DFT results

1. a-Ga2O3, Ga atom (neighbours O at 1.87, 1.88, 1.92, 1.94 and 2.22 Å; nearest metal Ga at 2.81 Å; 2.31 Å from the defect) at an O vacancy (charge +2; the missing O was bonded to 3 Ga; nearest metals Ga at 2.2 Å, Ga at 2.3 Å, Ga at 2.7 Å, Ga at 3.3 Å and Ga at 3.8 Å): r2SCAN (remark: such values missed their lab check; a learned potential made the glass) ⁷¹Ga C_Q 27.0 MHz, η (EFG) 0.36
2. amorphous InGaZnO4 (cooled at 270 K/ps), Ga atom (bonded to 5 O; 3.75 Å from the defect) at an O vacancy (charge +2; the missing O was bonded to 1 In, 1 Ga and 2 Zn; nearest metals In at 2.4 Å, Zn at 2.4 Å, Ga at 2.6 Å, Zn at 3.0 Å and Zn at 3.2 Å): HSE06 on r2SCAN geometries (remark: such values missed their lab check; a learned potential made the glass; the sign means little, as η is near 1) ⁷¹Ga C_Q 12.3 MHz